pristine TiN(100), Mo(CO)6 adsorbed on a full inhibitor layer of pyrrole (bound by pyrrole → C4H4N* + ½ H2; 3.9 per nm²), less one molecule per cell,, cell footprint 1.78 nm² / r2SCAN+rVV10 (remark: not checked against measurements; the inhibitors move aside, over an unknown barrier) / energy change on adsorption of the intact molecule (negative if bound) -1.18 eV
a-HfO$_2$ with an OH site density of 6.7 sites/nm², trimethylindium adsorbed on a full inhibitor layer of butanethiol (bound by BuSH + OH* → C4H9S* + H2O; 3.3 per nm²), cell footprint 1.19 nm² / ωB97M-V//r2SCAN+rVV10 (remark: not checked against measurements; one patch of a glass that a learned potential made) / energy change on adsorption of the intact molecule (negative if bound) -0.94 eV